Q: What does DFT-LDA give for Mn2Ge in P63/mmc (+4.5% shear strain between [0001] and [11-20])?
A: The calculated electronic band gap is 0.00 eV.

Task: estimate the GW (G₀W₀@r2SCAN) result for Hg4PbSe5 in Imm2.
Answer: calculated electronic band gap 1.04 eV

Q: What does rev-vdW-DF2 give for ordered Cd0.8Zn0.2S0.8Se0.2 in R3m (biaxial ε_∥ = +2.4%, (0001) plane)?
A: The calculated electronic band gap is 0.75 eV.

Q: What does r2SCAN meta-GGA give for B6P2AsSb3 in P3m1 (-2.4% biaxial strain in the (10-10) plane, other dimensions held)?
A: The calculated electronic band gap is 0.00 eV.

Q: What does RS-DDH give for ZnMg5O6 in P4/mmm ((001) plane strained biaxially by +3%, remaining dimensions unchanged)?
A: The calculated electronic band gap is 5.40 eV.

Q: What does DD-PBE0 give for TaAu3SSe3 in R3m (same cell size and shape as Ag3TaSSe3)?
A: The calculated electronic band gap is 1.10 eV.

Task: estimate the HSE06 hybrid DFT result for La2ZnCu in Amm2.
Answer: calculated electronic band gap 0.00 eV

Q: What does ωB97X give for InSc3O6 in R-3?
A: The calculated electronic band gap is 10.73 eV.